Computed values

DD-PBE0 + transition-state theory with r²SCAN prefactors gives a-In-Si-O (In:Si = 5:1) containing an H_i defect (structure 3, 155 atoms per cell) (remark: a learned potential made the glass; the activation energy is too high, to judge by measurements on In-Ga-Zn oxides) an E<sub>a</sub> of defect diffusion in charge state +1, 100–400 °C of 1.47 eV and an Arrhenius pre-exponential of the diffusivity as log10(D<sub>0</sub> in cm²/s), q = +1, T = 100–400 °C of -1.1. r²SCAN + transition-state theory predicts that an interstitial H atom in amorphous InGaSnZnO of composition In:Ga:Sn:Zn = 2:1:1:2 (structure 3, 145 atoms per cell) (remark: a learned potential made the glass; the activation energy is too high, to judge by measurements on In-Ga-Zn oxides) has an E<sub>a</sub> of defect diffusion in charge state +1, 100–400 °C of 0.91 eV and an Arrhenius pre-exponential of the diffusivity as log10(D<sub>0</sub> in cm²/s), q = +1, T = 100–400 °C of -1.9. DD-PBE0 + transition-state theory with r²SCAN prefactors predicts that interstitial H in amorphous In-Sn-Zn oxide (In:Sn:Zn = 3:1:2) (145-atom sample no. 3) (remark: a learned potential made the glass; the activation energy is too high, to judge by measurements on In-Ga-Zn oxides) has an E<sub>a</sub> of defect diffusion in charge state +1, 100–400 °C of 1.12 eV and an Arrhenius pre-exponential of the diffusivity as log10(D<sub>0</sub> in cm²/s), q = +1, T = 100–400 °C of -1.3.